Zr substituted at the W position in non-crystalline W64B20N16, averaged over sites
functional: PBEsol on r2SCAN geometries
remark: not checked against measurements; a learned potential made the glass; other atoms move most in some hops; some hops end in hardly any well; sites were chosen for an easy hop of the host's atom
migration barrier into a neighboring W vacancy: 0.52 eV